Calculated properties

r²SCAN with a full core hole predicts that an O atom (neighbours Zn at 2.03 Å (which has 4 O), Zn at 2.09 Å (4 O), In at 2.10 Å (6 O), In at 2.20 Å (6 O)) in amorphous In-Ga-Zn oxide (In:Ga:Zn = 4:2:3) (defect-free, quenched sample 5, 1 eV broadening, energy scale calibrated to ZnO's measured peak) (remark: not checked against measurements; a learned potential made the glass) has an O K-edge absorption cross section at the 1st of 2 peaks of 0.93 Mb and a cross section at the 2nd of 2 maxima in the O K-edge NEXAFS of 1.00 Mb.
PBEsol predicts that the band of the Zr-O stretch of OH bonded to Hf and Zr (one mode per cell) at the reacting site after the step O-HfCl3* + H2O → O-HfCl2(OH)* + HCl (earlier: HfCl4 binds at O-H and loses Cl as HCl) on hydroxylated (-111) surface of monoclinic ZrO2 with 4.5 bridging OH groups per nm² (1.3 nm² cell) (remark: not checked against measurements; the product may have lower forms; less sure, as it couples to atoms that were held; rough, from few k-points) has an integrated IR absorption intensity per cell, summed over both in-plane polarisations of 22 km/mol.
HSE06-D3(BJ)//r²SCAN+rVV10 gives the reaction O-In(acac)2* + H2O → O-In(OH)(acac)* + Hacac (co-reactant's ligand exchange; following O-H* + In(acac)3 → O-In(acac)2* + Hacac; the grafted In is bonded to one O and one OH of the surface) on α-cristobalite SiO2(101) at a hydroxyl coverage of 4.9 nm⁻² (one OH per silanol Si) (1.63 nm² cell) (remark: r2SCAN+rVV10 missed its lab check on barriers; a higher saddle may lie on the way; a lower path may exist) an intrinsic activation energy (adsorbed state to transition state) of 1.04 eV, a transition state energy ETS referenced to the non-interacting reactants of 0.18 eV and an E(TS) − E(adsorbed products) of 0.04 eV.
RPBE ΔSCF on r²SCAN+rVV10 geometries predicts that a surface Co atom (bonded to 9 Co, and to C of the adsorbate; level with the adsorbate-free surface's top heavy atom; one of 2 alike) beside intact adsorbed Mo(C6H6)2 on clean Co(0001) (coverage 1.19 per nm²) (remark: its lab check passed, but had no case like this; partly dissociated, with a bond stretched by over 18%; its calibration, in a metal, may not carry over; about the mean of a spin-split line) has a Co 2p3/2 core-level binding energy relative to EF (calibrated against one experimental peak) of 778.13 eV.